Simulation summary

Q: What does SevenNet-l3i5 (machine-learned potential) give for W2NbGe2 (P4/mbm)?
A: The elastic stiffness c44 is 84.23 GPa, the ν_VRH is 0.351, the longitudinal acoustic velocity (polycrystalline average) is 4.999 km/s, the S-wave velocity of the polycrystalline material is 2.393 km/s and the θ_D from elastic constants is 314.6 K.

Q: What does PBEsol give for Mn3Fe6Co2Ni4 (P-1) (remark: doubtful)?
A: The net magnetic moment μ is 0.7 μ_B/atom.

Q: What does HSE06 give for Sr4PdCuZn2 (No. 189) (remark: doubtful: it includes the strain energy of another functional's geometry)?
A: The formation energy from the elements is -0.3 eV per atom.

Q: What does r2SCAN give for Mg4ZnTe5 (R-3m)?
A: The density is 5.164 g/cm³, the ⟨d_NN⟩ is 2.943 Å, the lattice parameter along the a axis is 4.173 Å, the unit-cell parameter c is 51.20 Å and the Te-site bond length averaged over the 6 nearest neighbours is 2.953 Å.

Q: What does PBEsol give for CoCu3Sn4 (No. 164)?
A: The formation energy from the elements is -0.1 eV per atom.

Task: estimate the PBEsol+SOC result for Ag2Cu2O3 (No. 141).
Answer: maximum magnitude of the site-projected orbital moment 0.006 μ_B

Q: What does PET-OMAD-S (machine-learned potential) give for AgInSb (No. 160) (remark: without LO-TO splitting)?
A: The ω_max(Γ) is 135 1/cm.

Task: estimate the PBEsol result for TaNi2Zn3 (No. 123).
Answer: softest optical mode frequency at q = 0 (negative if unstable) 99.40 1/cm

Q: What does PET-OMat-S (machine-learned potential) give for Bi3Se2S2 (No. 12)?
A: The bulk modulus B_0 is 32 GPa.

Q: What does SCAN+rVV10 give for UFe3B2 (No. 191) (biaxial ε_∥ = +3%, (0001) plane)?
A: The average DOS within approximately ±0.2 eV of the Fermi level is 0.707 states/eV per atom, the E_strain is 31.74 meV atom⁻¹ and the mean biaxial stress (tension positive) is 16.60 GPa.

Q: What does RS-DDH give for C10H8N2 (P21/c) (+3% uniaxial strain along [001], other dimensions held)?
A: The computed direct band gap is 5.880 eV.

Task: estimate the r2SCAN result for Nb2Ru3IrCo2 (No. 25).
Answer: volume per atom 14 Å3/atom

Task: estimate the optB88-vdW result for Ti4NiAl5 (No. 123).
Answer: average DOS within approximately ±0.2 eV of the Fermi level 0.723 states/eV per atom

Task: estimate the MACE-MPA-0 (machine-learned potential) result for Au6InAl (P4/mmm).
Answer: bulk modulus B_0 113 GPa

Task: estimate the PET-OMat-S (machine-learned potential) result for ZrSnPt2Se8 (No. 6) (remark: doubtful: it includes the strain energy of another functional's geometry).
Answer: relative energy E_rel (reference: P2/m ordering) -22.84 meV atom⁻¹

Q: What does PBEsol+D3(BJ) give for C4H8CuN2O4 (No. 14) (pressure: 2 GPa)?
A: The net magnetic moment μ is 0.1 μ_B/atom.